Calculated properties

## Ti2NbZn3 (space group P4/mmm), (110) surface, 4.0 Å film
PBEsol results
vacuum work function: 4.0 eV

## Li-aegirine (LiFeSi2O6) (space group C2/c), (110) slab, d_slab = 12.6 Å
PBEsol results
remark: not the ground state
largest local magnetic moment (spin contribution): 3.822 μ_B

## Ca2SF2, (11-20)-oriented film, ca. 10 Å thick, in the ordered crystal's own setting, outermost Ca sites occupied by Pb
HSE06 results
computed Eg (direct): 3.283 eV

## tetragonal MoCu (space group P4/mmm), (110) slab, d_slab = 3.6 Å
r2SCAN+rVV10 results
near-Fermi-level density of states (DOS, window half-width ≈ 0.2 eV): 0.598 states/eV per atom

## tetragonal GdScSi (space group I4/mmm)
PBEsol results
total magnetic moment per atom: 2.6 Bohr magnetons per atom

## orthorhombic ordered HgSe0.5Te0.5 (space group Pmn2_1)
r2SCAN results
atomic volume: 33 A^3/atom

## rhombohedral ordered InSe0.75S0.25 (space group R3m), Sn-on-In substitution (SnIn) (site 1 of 4), site fraction 1/16
LDA results
remark: doubtful: it includes the strain energy of another functional's geometry
substitutional energy: 1.3 eV

## TaNbMo2C3 (space group R3m)
PBEsol results
near-Fermi-level density of states (DOS, window half-width ≈ 0.4 eV): 0.499 states/eV per atom